DFT results

Within SevenNet-l3i5+D3(BJ) (machine-learned potential), In2Ga3SbAs4 (R3m, No. 160) is found to have a volume of 26.3 Å^3/atom. CuZn2GaSe4 (R3m) was studied in DFT-LDA, where its volume equals 21.8 Å^3/atom. Within GGA-PBE, BVGe2 (R3m, No. 160) (remark: not the ground state) is found to have a near-Fermi-level density of states (DOS, window half-width ≈ 0.2 eV) of 0.791 states/eV per atom, an average band velocity magnitude at E_F of 2.838 10⁵ m/s, a spin polarisation of the electronic states near the Fermi level of 22.05 % and a largest atomic spin magnetic moment of 2.353 μB. K2TaSbO6 (P4/mmm) was studied in MACE-MPA-0 (machine-learned potential), where its wavenumber of the lowest-lying optical phonon at the Brillouin zone centre (negative if imaginary) equals 53.53 cm⁻¹. Hg2P3 (C2/m) was studied in SevenNet-0 (machine-learned potential) (remark: doubtful: it relaxed to a cell whose proportions differ from the given one's by over 8%), where its E_form equals 0.04 eV per atom. Sb2V2P3Cl3 (Pmm2, No. 25) was studied in SevenNet-l3i5 (machine-learned potential), where its wavenumber of the lowest-lying optical phonon at the Brillouin zone centre (negative if imaginary) equals -67.65 cm⁻¹. Within SCAN, Hf2V2Si3Ge (Pm) (+1.6% biaxial strain in the (001) plane) is found to have a calculated band gap of 0.00 eV. Within GGA-PBEsol, VPO3 (R3m, No. 160) (remark: not the ground state) is found to have a magnetization M of 0.00 μ_B/atom. Within GGA-PBEsol, LiMnRhO4 (Imma, No. 74) (-1% strain applied along the [100] axis) is found to have a unit-cell parameter a of 5.659 Å, a b of 6.083 Å, a c of 8.212 Å, a crystallographic density D_x of 5.375 g/cm3, a mean distance to the closest neighbouring atom of 1.924 Å and a shortest Mn–neighbor distance in the first coordination shell of 1.896 Å. Within PET-MAD-S 1.6 (machine-learned potential), HfSi5N8 (I-4) is found to have a G_Hill of 93.20 GPa, a Young's modulus E in the Hill approximation of 247.5 GPa, a C11 of 310.5 GPa, a C12 of 246.2 GPa, a C13 of 189.9 GPa and a C33 of 296.0 GPa. KLaTi2O6 (I-42m) (-0.8% biaxial strain in the (001) plane) was studied in GGA-PBE, where its volume equals 12.0 Å^3/atom. AgH4GaO4 (P2/m, No. 10) (at 3 gigapascals) was studied in PET-MAD-S 1.6+D3(BJ) (machine-learned potential), where its volume equals 8.4 Å^3/atom. HfSnTe4 (Imma, No. 74) was studied in GGA-PBEsol, where its volume equals 31.2 Å^3/atom. Within PBE+U, NaKNiF4 (I4mm, No. 107) is found to have a largest atomic spin magnetic moment of 1.848 μB. YAlO3 (Imma) (at 2 GPa) was studied in WC, where its enthalpy relative to the R-3c phase equals -2.23 meV atom⁻¹. Within DFT-LDA, WMoB4 (R-3m, No. 166) (remark: doubtful: it includes the strain energy of another functional's geometry) is found to have an E_form of -0.44 eV per atom.